Simulation summary

Formula	Case	Functional	Result
GaN, layered hexagonal, buckling suppressed by constraint, cation-site dopants Ca (25%) and Sn (25%)	unstressed, disorder represented by a single Ga₂₄Ca₁₂Sn₁₂N₄₈ quasirandom cell	r2SCAN+rVV10	Q_Bader(Ga), mean 1.63 e; Q_Bader(Ca), mean 1.45 e; Q_Bader(Sn), mean 2.04 e; Q_Bader(N), mean -1.69 e
Be/Zr co-doped rocksalt GaN with 16.7% Be and 16.7% Zr on the cation sites	unstressed, disorder represented by a single Ga₃₂Be₈Zr₈N₄₈ quasirandom cell	r2SCAN+rVV10	Q_Bader(Ga), mean 1.70 e; Q_Bader(Zr), mean 2.40 e; Q_Bader(Be), mean 1.72 e; Q_Bader(N), mean -1.82 e
GaN, layered hexagonal, buckling suppressed by constraint, cation-site dopants Mg (8.33%) and Si (8.33%)	film constrained in plane to the (0001) net of the wurtzite phase, equibiaxial strain 0%, alloy modeled by one Ga₄₀Mg₄Si₄N₄₈ SQS	r2SCAN+rVV10	Q_Bader(Ga), mean 1.70 e; Q_Bader(Mg), mean 1.70 e; Q_Bader(Si), mean 3.14 e; Q_Bader(N), mean -1.82 e
Zn/Sn co-doped rocksalt GaN with 4.17% Zn and 4.17% Sn on the cation sites	unstressed, disorder represented by a single Ga₄₄Zn₂Sn₂N₄₈ quasirandom cell	r2SCAN+rVV10	Q_Bader(Ga), mean 1.76 e; Q_Bader(Sn), mean 2.26 e; Q_Bader(Zn), mean 1.22 e; Q_Bader(N), mean -1.76 e
cubic zinc-blende GaN with 25% of the cations substituted by Be and 25% by Si	unstressed, disorder represented by a single Ga₂₄Be₁₂Si₁₂N₄₈ quasirandom cell	r2SCAN+rVV10	Q_Bader(Ga), mean 1.65 e; Q_Bader(Si), mean 3.15 e; Q_Bader(Be), mean 1.73 e; Q_Bader(N), mean -2.05 e